DFT results

According to r2SCAN, an additional S atom in a-Ru<sub>50</sub>Ta<sub>50</sub> (in one cell, at the most stable site, with nearby atoms Ru 2.33, Ru 2.39, Ta 2.44, Ta 2.46, Ta 2.48, Ru 2.50, Ta 2.76, Ru 2.82 Å away) (remark: a learned potential made the glass) has a lowest of the three local vibrational mode (LVM) frequencies of S in the frozen host of 261 cm-1, a S vibrational frequency (host atoms fixed, middle of three modes) of 308 cm-1 and a ν<sub>max</sub> of the three S modes (host fixed) of 382 cm-1.